First-principles data

Task: estimate the DFT-r2SCAN result for TiN (Fm-3m) (under a constant hydrostatic tension of 2 GPa, in shear on (110) along [1-10], other stresses relaxed, stress and strain counted from the hydrostatic state) (remark: past the first instability in r2SCAN).
Answer: minimum phonon frequency over q-points commensurate with a small supercell at a shear strain of 14% (excluding acoustic modes at Γ, imaginary given as negative) -2.36 THz and minimum phonon frequency over q-points commensurate with a small supercell at a shear strain of 17.5% (excluding acoustic modes at Γ, imaginary given as negative) -6.63 THz

Q: What does rev-vdW-DF2 give for octafluorocyclobutane adsorbed on bare Pt(111) (coverage 0.94 per nm², intact) (remark: the same calculation in r2SCAN+rVV10 missed its lab check)?
A: The binding energy to the surface (negative if bound) is -0.30 eV.

Task: estimate the rev-vdW-DF2 result for CH3C(O)NCH* on Rh(111) (remark: this method missed its lab check; some starts fell apart, so it may be short-lived).
Answer: formation energy (gas-phase reference states: CH4, NH3, H2O, H2) 3.09 eV

Q: What does r2SCAN ΔSCF give for a substitutional Ge atom complexed with a substitutional S atom (GeSi–SSi) in diamond cubic Si (charge 0, atom: Ge with 3 Si at 2.35 to 2.37 Å and 1 S at 2.77 Å, part of the defect) (remark: such values missed their lab check; one k-point can split like atoms by about 0.3 eV)?
A: The initial-state Ge 2p binding-energy shift with respect to the Ge_Si defect with charge 0 is 0.15 eV.

Q: What does ωB97M-V//ωB97X-D3(BJ) give for the splitting of gaseous BO⁻ into a neutral boron atom and a singly charged oxygen anion (remark: not checked against measurements)?
A: The 0 K dissociation energy is 9.45 eV.

Q: What does rev-vdW-DF2 give for a single Mg_Si defect 1.4 Å beneath the Si-terminated NiSi2(111) surface?
A: The z(Mg) − z(top atoms of clean surface) is -1.44 angstrom, the off-centre displacement of the magnesium atom is 0.00 angstrom, the shortest Mg–Ni distance is 2.44 angstrom, the shortest Mg–Si distance is 2.67 angstrom, the Bader charge on Mg is 1.49 e and the maximum displacement of the host atoms is 0.14 angstrom.

Task: estimate the r2SCAN+rVV10 result for Hf(MeCp)2Me(OMe) adsorbed on amorphous Al2O3 with 7.2 OH per nm² (coverage 0.45 per nm², intact) (remark: one small patch, and a learned potential made the glass; the surface is metastable, as it has a lower form; a bond of the surface opens).
Answer: shortest interfacial Hf-O bond, adsorbate Hf to substrate O 2.22 angstrom, shortest interfacial O-Al bond, adsorbate O to substrate Al 1.87 angstrom, largest change in Hf–O bond distance upon adsorption 0.290 angstrom, largest change in Hf–C bond distance upon adsorption 0.045 angstrom and largest change in C–O bond distance upon adsorption 0.024 angstrom

Q: What does r2SCAN+rVV10 give for substitutional B on the P site (BP) in zinc-blende InP (remark: this charge state isn't settled)?
A: The minimum B–In interatomic distance in charge state 0 is 2.28 angstrom and the Δr(B) from the lattice site, q = 0 is 0.02 angstrom.

Q: What does CCSD(T)//ωB97X-D3(BJ) give for the dissociation of C2F3Br into CFBrCF and F in the gas phase (parent molecule: bromotrifluoroethylene) (remark: not checked against measurements)?
A: The bond strength (BDE, 0 K) is 5.38 eV.

Q: What does r2SCAN+rVV10 give for the reaction [C6H5S]* + HfCl4 → Cl* + [C6H5S]HfCl3 at a full inhibitor layer of benzenethiol (bound by PhSH + NH2* → C6H5S* + NH3; 3.4 per nm²), less one molecule per cell, on amorphous Si3N4 film surface with NH2 and NH site densities of 4.3 and 4.3 nm⁻², respectively (1.16 nm² cell) (remark: not checked against measurements; an unconfirmed saddle; its edge-sharing tetrahedra may be unusually reactive; one patch of a glass that a learned potential made; the slab has a lower form)?
A: The transition-state energy referenced to the reactants at infinite separation is 0.52 eV and the ΔE‡ (from the adsorbed state) is 1.88 eV.

Task: estimate the RPBE//rev-vdW-DF2 result for adsorbed PH2 on Al/Ni-terminated NiAl(110) (remark: the same calculation in rev-vdW-DF2 missed its lab check).
Answer: energy of formation from PH3(g) and H2(g) -0.47 eV

Q: What does DFT-r2SCAN give for an O atom (bonded to 2 In and 1 Ga; 2.77 Å from the defect) at interstitial H (charge -1; as H on metal; nearest metals In at 1.9 Å, In at 2.0 Å, Zn at 2.8 Å, In at 2.9 Å and Ga at 3.2 Å) in amorphous 1:4:1 indium-gallium-zinc oxide (remark: such values missed their lab check; a learned potential made the glass; usually not the lowest form at this charge)?
A: The ¹⁷O quadrupolar coupling constant C_Q is 4.25 MHz and the η (EFG) is 0.89.

Task: estimate the ωB97X-D3(BJ) result for gaseous Zr(OMe)2 (name: dimethoxozirconium) (remark: a ground state's spin is unsure).
Answer: zero-point vibrational energy 2.261 eV

Q: What does PBE0-D3(BJ)//ωB97X-D3(BJ) give for the gas-phase dissociation GaCl3(NCMe) → GaCl3 + MeCN (NCMe: acetonitrile) (remark: not checked against measurements)?
A: The bond strength (BDE, 0 K) is 0.91 eV.

Task: estimate the DFT-HSE06 result for wz-GaN:Sr,Hf with 25% Sr and 25% Hf as percentages of all cation sites (stress-free, one quasi-random Ga24Sr12Hf12N48 cell) (remark: not checked against measurements).
Answer: vL along c at constant D 5.24 km/s

Q: What does transition-state theory on CCSD(T)//PBE0-D3(BJ) give for the gas-phase reaction Si(nPr)Cl3 + H2O → SiCl3(OH) + C3H8 (remark: not checked against measurements; the barrier from the reactants' complex may be much higher)?
A: The log10 of the reaction frequency per molecule (s⁻¹) in 100 Pa of co-reactant at 200 °C is -20.0, the log10 of the reaction frequency per molecule (s⁻¹) in 100 Pa of co-reactant at 300 °C is -16.1 and the log10 of the reaction frequency per molecule (s⁻¹) in 100 Pa of co-reactant at 400 °C is -13.3.

Q: What does ωB97M-V//PBE0-D3(BJ) give for the gas-phase reaction CH3C(CH3)NCCH → CH3C(CH2)NCCH + H?
A: The reaction enthalpy at 298 K is 362.5 kJ mol⁻¹.

Task: estimate the DFT-r2SCAN result for an O atom (bonded to 2 In and 1 Zn; 3.79 Å from the defect) at an O vacancy holding one H (charge +1; as H on metal; the missing O was bonded to 4 In; nearest metals In at 2.1 Å, In at 2.2 Å, In at 2.8 Å, Zn at 3.2 Å and In at 3.2 Å) in amorphous In-Zn oxide (In:Zn = 1:1) (remark: such values missed their lab check; a learned potential made the glass; includes a lasting rearrangement of the glass).
Answer: ¹⁷O quadrupolar coupling constant C_Q 3.36 MHz and η (EFG) 0.38

Task: estimate the optB88-vdW//rev-vdW-DF2 result for the deposition of MoSi2(s) from MoCl5(g) and 13/4 SiH3N(CH3)2(g), releasing 5/4 SiCl4(g), 13/4 CH3NCH2(g) and 13/2 H2(g) (remark: this method missed its lab check, putting depositions too far uphill).
Answer: reaction energy from total electronic energies 0.36 eV, reaction free energy at 200 °C with each gas at 1 bar -4.05 eV, reaction free energy at 300 °C with each gas at 1 bar -4.81 eV and reaction free energy at 400 °C with each gas at 1 bar -5.58 eV

Q: What does r2SCAN+rVV10 give for Mg-doped tetragonal (P42/nmc) HfO2 with Mg on 6.25% of cation sites and compensating vacancies on 3.12% of O sites (clamped to the polar phase's (001) plane at +2% biaxial strain, in its own lowest orientation, one quasi-random Hf30Mg2O62 cell) (remark: not checked against measurements; the tetragonal cell is distorted, and is tetragonal only on average)?
A: The minimum pseudocubic lattice parameter is 5.011 angstrom, the intermediate axis length of the pseudocubic unit cell is 5.124 angstrom and the longest pseudocubic axis is 5.308 angstrom.

Task: estimate the r2SCAN+rVV10//rev-vdW-DF2 result for the surface reaction SiCl3I_ads → SiCl2I_ads + Cl_ads on CoSi(100), Co/Si termination (remark: the same calculation in rev-vdW-DF2 missed its lab check; DFT didn't follow the whole path; the slab's lower magnetic state isn't used).
Answer: transition-state energy relative to the adsorbed reactant 0.25 eV and ETS relative to the gas-phase reactant -0.90 eV

Task: estimate the DFT-r2SCAN result for a native Si interstitial (Si_i) in low quartz (SiO2) (net spin 0 μB at charge +2 and 1 μB at charge +1, in a metastable form at charge +2) (remark: one vibration describes it poorly; the carrier changes its orbital on the way; such barriers missed their lab check, and real ones can be far lower).
Answer: non-radiative electron-capture barrier by Marcus theory, starting from charge state +2 0.25 eV, classical barrier to hole trapping by the defect in charge state +1, from configuration-coordinate curves 0.08 eV and Marcus barrier for valence-band hole capture by the +1 charge state 0.02 eV

Task: estimate the DFT-r2SCAN result for cleavage on the (001) plane of Ga2O3 (C2/m) (β-gallia-type structure, axes b < c < a, β = 104°, cut between atomic planes 0.71 Å apart, with O outermost on both sides).
Answer: decohesion energy without relaxation at a separation of 1.05 Å beyond the equilibrium interplanar spacing 2.857 J/m², decohesion energy without relaxation at a separation of 1.4 Å beyond the equilibrium interplanar spacing 3.574 J/m², decohesion energy without relaxation at a separation of 1.9 Å beyond the equilibrium interplanar spacing 4.187 J/m², decohesion energy without relaxation at a separation of 2.6 Å beyond the equilibrium interplanar spacing 4.578 J/m², decohesion energy without relaxation at a separation of 3.6 Å beyond the equilibrium interplanar spacing 4.758 J/m² and energy per unit area to pull the two halves far apart without relaxation 4.834 J/m²

Task: estimate the transition-state theory on r2SCAN+rVV10 (no better than guessing on published processes) result for the initial uptake of dicarbonyl(methylcyclopentadienyl)(nitrosyl)molybdenum after the inhibitor acetylacetone (enol) (100 Pa; a layer with a one-molecule gap in each cell wherever it stays) on bare Mo(110) versus amorphous Si3N4 with 4.3 NH2 and 4.3 NH per nm² (precursor at 10 Pa) (remark: this method missed its lab check on sticking probabilities; first steps on ideal surfaces, not a film's selectivity; one patch of a glass that a learned potential made; the slab has a lower form; this approach missed its lab check on selectivity; uptake on Mo(110) may be too high).
Answer: log10(R_Mo(110)/R_Si3N4) for uptake at 150 °C 11.4, log10(R_Mo(110)/R_Si3N4) for uptake at 250 °C 10.3 and log10(R_Mo(110)/R_Si3N4) for uptake at 350 °C 9.5